Simulation summary

F-adsorbed HfN(100) (θ = 7.4 F/nm², initially adsorbate-free surface), 0.81 nm² cell | r²SCAN+rVV10 (remark: r2SCAN+rVV10's magnetism here may be an artefact) | vacuum level relative to the Fermi level 6.05 eV | modification-induced work function change, ΔΦ 3.60 eV
Te-doped AlSb (F-43m, 6.25% of Sb sites substituted, 1.1×10²¹ cm⁻³), periodic array of neutral dopants, at the undoped r2SCAN+rVV10 lattice, no spin-orbit coupling | TASK on r²SCAN geometries (remark: not checked against measurements; the sampled k-points may miss some valleys) | Fermi level relative to the conduction band minimum 0.297 eV
HfZrO4 (Pc), C on O's site next to La on Zr's site, polar orthorhombic phase, Hf and Zr in alternate (001) planes, charge 0, spin 1/2, on the O site with 1 Hf and 2 Zr at a mean 2.11 Å, about C1 symmetry, nucleus: C with 1 O at 1.44 Å, 1 Hf at 2.16 Å, 2 Zr at 2.18 to 2.88 Å and 1 La at 2.53 Å, part of the defect and with the most spin | r²SCAN on HSE06 geometries (remark: in a test radical the isotropic part was over 25% off the all-electron value) | carbon-13 contact hyperfine coupling 125 MHz | ¹³C anisotropic hyperfine parameter b (A∥ = a + 2b) 64.3 MHz
Zn_6 adsorbed on F-covered α-cristobalite SiO2(101) (4.9 F/nm²), lowest flat-lying form | r²SCAN+rVV10 (remark: the flat form isn't level) | closest Zn···Zn contact within the cluster 2.55 Å | minimum distance to surface F atoms 3.17 Å | total Bader charge of the cluster 0.15 e | net Hirshfeld spin moment of the cluster 0.0 μ_B | adhesion energy relative to the free cluster frozen in its supported geometry (positive = bound) 0.56 eV
4-atom Pt nanocluster on a single-layer 1T-PtSe2 nanosheet, lowest form found, unreacted with the surface | PBEsol (remark: the same calculation in r2SCAN+rVV10 missed its lab check; rests on an intact structure that is metastable against reacting with the surface; the program warned about an electronic state) | cluster binding energy per atom with respect to atoms in vacuum (> 0 if bound) 4.41 eV
a-InGaO (In:Ga = 1:5), Ga atom (bonded to 4 O; to 5 O without the defect; 3.16 Å from the defect) at interstitial H (charge +1; as a hydroxyl; nearest metals Ga at 2.3 Å, Ga at 2.5 Å, Ga at 2.5 Å, Ga at 2.7 Å and Ga at 3.2 Å) | r²SCAN (remark: not checked against measurements; a learned potential made the glass; without the cell's charged background, about 0.2 eV higher per unit of positive charge; with the core hole its sign may differ) | initial-state Ga 1s core-level shift (CLS) from the mean Ga binding energy in the defect-free film -0.02 eV | initial-state Ga 1s core-level binding energy shift relative to the same atom in the defect-free structure 0.22 eV
bare monoclinic WO3(001), etch step CHF3(g) → CHF2 (on 1 O) + F (on 1 W) (CHF3 breaking its C-F bond), 1.08 nm² cell | ωB97M-V//r²SCAN+rVV10 (remark: not checked against measurements; a lower path may exist) | activation barrier relative to the adsorbed state 1.75 eV | transition state energy with respect to the separated reactants 1.24 eV | barrier height for the reverse reaction 1.59 eV | effective barrier, defined as the largest rise from any state to a later state 1.75 eV
tetragonal rutile SnO2, substitutional C on the O site (CO), charge -1, C2v symmetry, atom: the defect's C, with 3 Sn as neighbours | r²SCAN | maximum eigenvalue of the atom's 3×3 on-site Hessian block (all other atoms frozen) 33.9 eV/Å² | on-site force constant along the intermediate principal axis (all other atoms fixed) 21.3 eV/Å² | lowest eigenvalue of the single-atom Hessian (all other atoms frozen) 4.62 eV/Å²
Si(001)-(2×1) with SB steps having rebonded edges and H passivation away from the reaction site, reaction In(CH3)3(g) → In(CH3)2* + CH3* (dissociative adsorption) at two neighbouring rebonded atoms at a step's foot (bare Si and bare Si), 4.73 nm² cell | transition-state theory on r²SCAN+rVV10 (remark: this method missed its lab check on barriers; a barrierless path may exist; a lower path may exist) | log10(rate/s⁻¹) per free site from the gas at 1 Torr, 600 °C 4.0 | log10(rate/s⁻¹) per free site from the gas at 1 Torr, 800 °C 3.6 | log10(rate/s⁻¹) per free site from the gas at 1 Torr, 1000 °C 3.4 | log10 of the surface reaction rate constant in s⁻¹, starting from the adsorbed state, at 400 °C 10.2 | log10 of the surface reaction rate constant in s⁻¹, starting from the adsorbed state, at 600 °C 10.7 | log10 of the surface reaction rate constant in s⁻¹, starting from the adsorbed state, at 800 °C 11.1
pristine molybdenum (110) substrate, W atom (in Cl3OW; bonded to O and 3 Cl, and to 2 Mo of the surface) of reacted WOCl4 (split into Cl3OW (on Mo) and Cl (on Mo)), coverage 0.89 per nm² | RPBE ΔSCF on r²SCAN+rVV10 geometries (remark: its lab check passed, but had no case like this; its calibration, in a metal, may not carry over; other products may be lower; less sure for a transition metal in a compound) | W 4f7/2 core-level binding energy relative to EF (calibrated against one experimental peak) 31.99 eV
gas-phase formation of Ta(CH3)Cl4 and In(CH3)2Cl from TaCl5 and In(CH3)3 via ligand exchange | ωB97X-D3(BJ) | ΔS of reaction at 1 bar and 298 K 4.8 J/(mol K) | ΔZPE_rxn 2.8 kJ mol⁻¹
3-atom Al nanocluster on a single-layer 1T-HfS2 nanosheet, lowest heaped or upright form | r²SCAN+rVV10 (remark: the heaped form may be barely stable, or a saddle) | closest Al···Al contact within the cluster 2.82 Å | minimum distance to surface S atoms 2.42 Å | total Bader charge of the cluster 2.65 e | net Hirshfeld spin moment of the cluster 0.0 μ_B | adhesion energy relative to the free cluster frozen in its supported geometry (positive = bound) 3.21 eV
monoclinic (P21/c) Hf0.5Zr0.5O2 where Al occupies 3.12% of the cation sites and H occupies 1.56% of the anion sites, stress-free, one quasi-random Zr16Hf15AlO63H cell | HSE06 | average clamped static dielectric constant 17.7 | lowest principal static dielectric constant at constant strain 15.0 | intermediate principal static κ at fixed strain 18.4 | largest principal static dielectric constant at fixed strain 19.8
H in place of one Si atom 0.6 Å below the Ni-terminated δ-Ni2Si(100) surface, axes b < a < c, H sits at the side of the vacancy, whose formation is included | RPBE on rescaled rev-vdW-DF2 geometries (remark: the same calculation in rev-vdW-DF2 missed its lab check on pure metals) | energy of segregation from the corresponding site 3.5 Å deep to this site (negative if favorable) 0.12 eV
α-AlF3(01-12), 5c site, ligand transfer F* + SiCl3(CH3) → Cl* + SiFCl2(CH3), which hands Cl to a top Al atom (originally bonded to 5 F), 1.92 nm² cell | HSE06-D3(BJ)//r²SCAN+rVV10 (remark: not checked against measurements; the ligand ends on another atom) | ΔE_rxn (separated reactants → separated products) -0.17 eV | desorption energy (E_des) of the gas-phase product 0.48 eV
zincblende Si0.5Ge0.5, substitutional Cr on the Si site (CrSi), an ordered alloy, charge 0, spin 1, about Td symmetry, nucleus: Si with 4 Ge at 2.39 to 2.40 Å, 3.92 Å from the atom with the most spin, mean of 12 alike | r²SCAN on HSE06 geometries (remark: may be spin-contaminated) | Voronoi spin population of the atom -0.011 electrons